- BaSrPuO$_6$ (space group #149): r2SCAN field gradient Vzz (Ba) 2.15 ×10²¹ V/m², field gradient's asymmetry (Ba) 0.00, quadrupole coupling size (Ba) 12.3 MHz, highest NQR line (Ba) 6.14 MHz, field gradient Vzz (Sr) 8.86 ×10²¹ V/m², field gradient's asymmetry (Sr) 0.00
- Zr$_3$CoNiAuAl$_3$ (space group #174): r2SCAN (remark: metallic, and in good metals electrons carry most of the heat) bulk over shear modulus 1.84, longitudinal sound speed 5.74 km/s, transverse sound speed 3.22 km/s, mean sound speed 3.59 km/s, Debye temperature 418 K, minimum lattice thermal conductivity 1.0 W/(m K)
- Cs$_3$AlAs$_2$ (space group #14): r2SCAN+rVV10 shifted to the HSE06 gap refractive index at long wavelengths 2.39, electronic permittivity 5.73, refractive index at 589 nm 2.84, birefringence at long wavelengths 0.308, birefringence at 589 nm 0.575, onset of direct absorption at 1 per μm 1.89 eV
- K$_2$Cu$_2$MgCl$_6$ (space group #12): r2SCAN+rVV10 hole mass (along b) 1.4 m_e, hole mass (at 2° from a) 5.5 m_e